formula & system & theory & remark & result \\
\hline
antipolar orthorhombic (Pbca) ZrO2 with Yb on 18.8% of the cation sites and compensating vacancies on 4.69% of the O sites & stress-free, one quasi-random Zr26Yb6O61 cell & r2SCAN+rVV10 & a more distorted form of the stress-free antipolar phase is lower & average effective coordination number of Yb 6.4; mean bond length around Yb 2.248 Å; average effective coordination number of Zr 6.6; mean bond length around Zr 2.142 Å; average effective coordination number of O 3.4; mean bond length around O 2.158 Å \\
polar orthorhombic (Pca21) Hf0.5Zr0.5O2 with Yb on 12.5% of the cation sites and compensating vacancies on 3.12% of the O sites & stress-free, one quasi-random Hf14Zr14Yb4O62 cell & r2SCAN+rVV10 & - & average effective coordination number of Yb 6.7; mean bond length around Yb 2.261 Å; average effective coordination number of Hf 6.5; mean bond length around Hf 2.121 Å; average effective coordination number of Zr 6.6; mean bond length around Zr 2.142 Å \\